First-principles data

solid Zr(C13H14)(OMe)(Me) (C13H14 has SMILES CC(C)(c1ccc[cH-]1)c1ccc[cH-]1), molecular crystal, space group P21/c, 4 formula units per primitive cell by rev-vdW-DF2 (remark: this method missed its lab check on differences between like compounds; this functional's sublimation energies depend on the pseudopotentials) → sublimation enthalpy at 298 K 105.8 kJ/mol
sublimation 1/2 Al2(NHtBu)2(NMe2)4(s) → AlC8H22N3(g), molecular crystal, space group P21/c, 2 formula units per primitive cell by PBE0-D4//rev-vdW-DF2 (remark: the same calculation in rev-vdW-DF2 missed its lab check on differences between like compounds) → sublimation enthalpy at 298 K 177.7 kJ/mol
sublimation Fe2(C4H14NSi2)4(s) → Fe2(C4H14NSi2)4(g) (C4H14NSi2 has SMILES C[SiH](C)[N-][SiH](C)C), molecular crystal, space group P-1, 1 formula unit per primitive cell by r²SCAN+rVV10//rev-vdW-DF2 (remark: the same calculation in rev-vdW-DF2 missed its lab check on differences between like compounds; the crystal's bond lengths may be wrong, to judge by measurements) → sublimation enthalpy at 298 K 162.5 kJ/mol
solid Sr(C14H23)2(thf) (C14H23 has SMILES CC(C)c1cc(C(C)C)c(C(C)C)[cH-]1), molecular crystal, space group C2/c, 2 formula units per primitive cell by PBE0-D4//rev-vdW-DF2 (remark: the same calculation in rev-vdW-DF2 missed its lab check on differences between like compounds) → sublimation enthalpy at 298 K 145.9 kJ/mol
sublimation In2(C8H18As)2(Et)4(s) → In2(C8H18As)2(Et)4(g) (C8H18As has SMILES CC(C)(C)[As-]C(C)(C)C), molecular crystal, space group P2/c, 2 formula units per primitive cell by rev-vdW-DF2 (remark: this method missed its lab check on differences between like compounds; this functional's sublimation energies depend on the pseudopotentials) → sublimation enthalpy at 298 K 153.2 kJ/mol
solid Os(C6H8)(C6H6) (C6H8 has SMILES C1=CCCC=C1), molecular crystal, space group P212121, 4 formula units per primitive cell, hypothetical packing copied from the Ru analogue by r²SCAN-D4//rev-vdW-DF2 (remark: the same calculation in rev-vdW-DF2 missed its lab check on differences between like compounds) → sublimation enthalpy at 298 K 88.1 kJ/mol